Simulation summary

Q: What does PBEsol give for Mg3MnSe2Te2 [R3m] (remark: not the ground state)?
A: The elastic constant C44 is 10.64 GPa, the largest spin moment on one atom is 4.367 μB, the Poisson's ratio (Hill average) is 0.367, the longitudinal speed of sound in a polycrystal is 3.925 km/s, the transverse speed of sound in a polycrystal is 1.800 km/s and the elastic Debye temperature is 196.7 K.

Q: What does PET-OMat-S (machine-learned potential) give for Sr2MgS3 [P-3m1]?
A: The elastic constant C44 is 36.00 GPa, the Poisson's ratio (Hill average) is 0.270, the longitudinal speed of sound in a polycrystal is 5.268 km/s, the transverse speed of sound in a polycrystal is 2.957 km/s and the elastic Debye temperature is 338.3 K.

Q: What does PET-MAD-S 1.6 (machine-learned potential) give for Ca3Cu2 [P-3m1]?
A: The elastic constant C44 is 21.65 GPa, the Poisson's ratio (Hill average) is 0.330, the longitudinal speed of sound in a polycrystal is 4.141 km/s, the transverse speed of sound in a polycrystal is 2.087 km/s and the elastic Debye temperature is 233.5 K.

Task: estimate the PET-OMAD-S (machine-learned potential) result for Lu2AuCuGe2 [P3m1].
Answer: elastic constant C44 62.04 GPa, Poisson's ratio (Hill average) 0.282, longitudinal speed of sound in a polycrystal 3.859 km/s, transverse speed of sound in a polycrystal 2.128 km/s and elastic Debye temperature 267.0 K

Task: estimate the PET-OMat-S (machine-learned potential) result for Ti2WNi [P4/mmm].
Answer: elastic constant C44 50.20 GPa, Poisson's ratio (Hill average) 0.356, longitudinal speed of sound in a polycrystal 4.970 km/s, transverse speed of sound in a polycrystal 2.348 km/s and elastic Debye temperature 319.9 K

Q: What does PBEsol give for Mg2LaAg [F-43m]?
A: The elastic constant C44 is 26.68 GPa, the Poisson's ratio (Hill average) is 0.317, the longitudinal speed of sound in a polycrystal is 3.910 km/s, the transverse speed of sound in a polycrystal is 2.022 km/s and the elastic Debye temperature is 234.9 K.

Q: What does SevenNet-0+D3(BJ) (machine-learned potential) give for CdAl2SnO6 [P-3m1]?
A: The elastic constant C44 is 55.91 GPa and the Poisson's ratio (Hill average) is 0.305.

Q: What does PET-OMAD-S (machine-learned potential) give for ordered In0.6Al0.4As0.2Sb0.8 [R3m]?
A: The elastic constant C44 is 20.09 GPa, the Poisson's ratio (Hill average) is 0.290, the Vickers hardness (empirical estimate) is 3.421 GPa, the longitudinal speed of sound in a polycrystal is 3.858 km/s, the transverse speed of sound in a polycrystal is 2.099 km/s and the elastic Debye temperature is 221.9 K.

Task: estimate the MACE-MPA-0 (machine-learned potential) result for NbVRuC [P-3m1].
Answer: elastic constant C44 48.91 GPa, Poisson's ratio (Hill average) 0.354, longitudinal speed of sound in a polycrystal 6.208 km/s, transverse speed of sound in a polycrystal 2.949 km/s and elastic Debye temperature 421.4 K

Q: What does PET-OMat-S (machine-learned potential) give for Ca2CdIn [P4/mmm]?
A: The elastic constant C44 is 31.61 GPa, the Poisson's ratio (Hill average) is 0.258, the longitudinal speed of sound in a polycrystal is 3.582 km/s, the transverse speed of sound in a polycrystal is 2.044 km/s and the elastic Debye temperature is 220.9 K.

Task: estimate the PBEsol result for ordered In0.25Ga0.75P0.75Sb0.25 [P3m1].
Answer: elastic constant C44 30.59 GPa, Poisson's ratio (Hill average) 0.273, Vickers hardness (empirical estimate) 5.413 GPa, longitudinal speed of sound in a polycrystal 4.905 km/s, transverse speed of sound in a polycrystal 2.741 km/s and elastic Debye temperature 317.5 K

Task: estimate the SevenNet-l3i5 (machine-learned potential) result for Y4NbV3Si4 [I-42m].
Answer: elastic constant C44 37.37 GPa, Poisson's ratio (Hill average) 0.333, longitudinal speed of sound in a polycrystal 5.040 km/s, transverse speed of sound in a polycrystal 2.523 km/s and elastic Debye temperature 311.2 K

Task: estimate the PET-MAD-S 1.6 (machine-learned potential) result for Ta2W3Nb2 [R-3m].
Answer: elastic constant C44 57.70 GPa, Poisson's ratio (Hill average) 0.338, longitudinal speed of sound in a polycrystal 4.074 km/s, transverse speed of sound in a polycrystal 2.015 km/s and elastic Debye temperature 261.6 K

Task: estimate the PET-MAD-S 1.6 (machine-learned potential) result for Ca8Cu3Ag [P422].
Answer: elastic constant C44 10.68 GPa, Poisson's ratio (Hill average) 0.307, longitudinal speed of sound in a polycrystal 4.051 km/s, transverse speed of sound in a polycrystal 2.136 km/s and elastic Debye temperature 230.6 K

Task: estimate the MACE-MPA-0 (machine-learned potential) result for BaRuSb [P4/nmm].
Answer: elastic constant C44 20.35 GPa, Poisson's ratio (Hill average) 0.207, longitudinal speed of sound in a polycrystal 3.069 km/s, transverse speed of sound in a polycrystal 1.865 km/s and elastic Debye temperature 200.8 K

Q: What does PBEsol give for Ga2Al2P3N [P3m1]?
A: The elastic constant C44 is 40.87 GPa, the Poisson's ratio (Hill average) is 0.296, the Vickers hardness (empirical estimate) is 6.733 GPa, the longitudinal speed of sound in a polycrystal is 6.649 km/s, the transverse speed of sound in a polycrystal is 3.581 km/s and the elastic Debye temperature is 454.7 K.

Task: estimate the PBEsol result for In5Al2As7 [R3m].
Answer: elastic constant C44 25.77 GPa, Poisson's ratio (Hill average) 0.288, Vickers hardness (empirical estimate) 4.415 GPa, longitudinal speed of sound in a polycrystal 4.373 km/s, transverse speed of sound in a polycrystal 2.384 km/s and elastic Debye temperature 265.3 K

Q: What does SevenNet-l3i5 (machine-learned potential) give for SrLaAg2Ga2 [P-3m1]?
A: The elastic constant C44 is 15.52 GPa, the Poisson's ratio (Hill average) is 0.322, the longitudinal speed of sound in a polycrystal is 3.296 km/s, the transverse speed of sound in a polycrystal is 1.688 km/s and the elastic Debye temperature is 190.9 K.

Q: What does SevenNet-0 (machine-learned potential) give for MgSc2HfO6 [R3]?
A: The elastic constant C44 is 73.53 GPa, the highest zone-centre vibration of the computed cell is 638.9 cm⁻¹, the Poisson's ratio (Hill average) is 0.300, the longitudinal speed of sound in a polycrystal is 6.808 km/s, the transverse speed of sound in a polycrystal is 3.636 km/s and the elastic Debye temperature is 530.8 K.

Q: What does EAM (force field) give for WTaAl10 [P312]?
A: The elastic constant C44 is 13.77 GPa, the Poisson's ratio (Hill average) is 0.375, the longitudinal speed of sound in a polycrystal is 4.269 km/s, the transverse speed of sound in a polycrystal is 1.907 km/s and the elastic Debye temperature is 249.8 K.

Q: What does WC give for ScPdAs [F-43m]?
A: The elastic constant C44 is 59.44 GPa, the Poisson's ratio (Hill average) is 0.341, the longitudinal speed of sound in a polycrystal is 5.120 km/s, the transverse speed of sound in a polycrystal is 2.514 km/s and the elastic Debye temperature is 317.3 K.

Q: What does PET-OMat-S (machine-learned potential) give for Ru2PtGa4 [I4/mmm]?
A: The elastic constant C44 is 66.90 GPa, the Poisson's ratio (Hill average) is 0.330, the longitudinal speed of sound in a polycrystal is 4.703 km/s, the transverse speed of sound in a polycrystal is 2.369 km/s and the elastic Debye temperature is 315.5 K.

Q: What does PET-OMAD-S (machine-learned potential) give for Mg6IrCu2 [P-3m1]?
A: The elastic constant C44 is 13.34 GPa, the Poisson's ratio (Hill average) is 0.366, the longitudinal speed of sound in a polycrystal is 4.125 km/s, the transverse speed of sound in a polycrystal is 1.898 km/s and the elastic Debye temperature is 247.8 K.

Q: What does PET-OMat-S (machine-learned potential) give for Ag2ScSn [P4/mmm]?
A: The elastic constant C44 is 34.98 GPa, the Poisson's ratio (Hill average) is 0.343, the longitudinal speed of sound in a polycrystal is 3.744 km/s, the transverse speed of sound in a polycrystal is 1.829 km/s and the elastic Debye temperature is 224.2 K.